Computed values

Calculations on Ag3(AsF6)Cl2 (C2/m) with r2SCAN meta-GGA yield an E_form of -1.6 eV per atom.
With r2SCAN meta-GGA, we obtain for PdPtIn (C2/m, #12) an In NQCC (absolute value) of 107 MHz and a maximum indium nuclear quadrupole resonance (NQR) frequency of 17.8 MHz.